DFT results

According to HSE06 on r2SCAN geometries, an O vacancy holding one H (charge 0; as H on metal; the missing O was bonded to 1 In and 2 Zn; nearest metals Zn at 1.9 Å, In at 2.4 Å, Zn at 2.9 Å, Ga at 3.1 Å and Ga at 3.4 Å) in a-InGaZnO4 at a low density of 5.24 g/cm³ (remark: not checked against measurements; a learned potential made the glass; the structure isn't a minimum in HSE06; this form is never the stable one in HSE06) has a standard deviation of the whole ESR pattern from In, Ga and H hyperfine splittings of 50.1 mT, a standard deviation of the whole ESR pattern from In, Ga and H hyperfine splittings (without the nucleus that adds most) of 34.2 mT and a participation ratio of the spin (as a share of a cell of about 170 atoms) of 0.038.
At the HSE06-D3(BJ)//r2SCAN+rVV10 level, the reaction [C4H12NSi]* + Ru(PhEt)(Et-chd) → [C4H12NSi]Ru(PhEt)* + Et-chd (Ru(PhEt)(Et-chd) = (1-ethyl-1,4-cyclohexadiene)(ethylbenzene)ruthenium) at a full inhibitor layer of bis(dimethylamino)dimethylsilane (bound by SiMe2(NMe2)2 + H* → SiC4H12N* + C2H7N; 2.1 per nm²) on amorphous SiO2 with 4.1 OH per nm² (1.45 nm² cell) (remark: not checked against measurements; a spectator ligand has slipped on or left its metal; from a constrained structure, not a true saddle; one patch of a glass that a learned potential made; the slab has a lower form; the true top may be higher) shows a transition-state energy (relative to the separated reactants) of 2.64 eV and an activation barrier (from the adsorbed state) of 3.57 eV.